Simulation summary

Crystal & Theory & Remark & Result \\
\hline
the gas-phase reaction ZnCl(NEtMe) → ZnCl(NHMe) + C2H4 & ωB97M(2)//PBE0-D3(BJ) & not checked against measurements & enthalpy of activation at 298 K (one step) 274.7 kJ mol⁻¹ \\
gas-phase reaction TiEtCl3 → TiHCl3 + C2H4 & PBE0-D3(BJ) & not checked against measurements; the saddle lies below the separated products & enthalpy of activation at 298 K (one step) 145.5 kJ mol⁻¹; entropy change from reactants to transition state at 298 K and 1 bar, one step -10 J/(mol K) \\
the gas-phase reaction SnCl3(NHEt) → SnHCl3 + HN=CHMe & PBE0-D3(BJ) & not checked against measurements & enthalpy of activation at 298 K (one step) 217.6 kJ mol⁻¹; entropy change from reactants to transition state at 298 K and 1 bar, one step -4 J/(mol K) \\
gas-phase reaction GaMe2(OiPr) → GaMe2(OH) + propene & CCSD(T)//PBE0-D3(BJ) & not checked against measurements & enthalpy of activation at 298 K (one step) 262.6 kJ mol⁻¹ \\
the gas-phase reaction MoCl4 + SiH4 → MoHCl3 + SiH3Cl & ωB97M(2)//PBE0-D3(BJ) & not checked against measurements; oxidative addition wasn't searched & ΔH‡ (298 K), one step, relative to separated reactants 96.4 kJ mol⁻¹ \\
the gas-phase reaction SnMe3(OMe) → SnHMe3 + HCHO & ωB97M-V//PBE0-D3(BJ) & not checked against measurements & enthalpy of activation at 298 K (one step) 214.9 kJ mol⁻¹; ΔG^‡ for one step at 298 K, 1 bar 219 kJ mol⁻¹; ΔG^‡ for one step at 500 K, 1 bar 221 kJ mol⁻¹; ΔG^‡ for one step at 700 K, 1 bar 223 kJ mol⁻¹ \\
the gas-phase oxidative addition RhCp + NH3 → RhH(NH2)Cp & PBE0-D3(BJ)//ωB97X-D3(BJ) & the same calculation in ωB97M-V missed its lab check on activation energies & activation enthalpy at 298 K relative to the separated reactants on the triplet surface 5.7 kJ mol⁻¹ \\
the gas-phase protolysis CoCp(CO)2 + HCOOH → Co(HCOO)(CO)2 + CpH & PBE0-D3(BJ)//ωB97X-D3(BJ) & the same calculation in ωB97M-V missed its lab check on activation energies; the saddle lies below the separated products & activation enthalpy at 298 K relative to the separated reactants on the triplet surface 54.1 kJ mol⁻¹ \\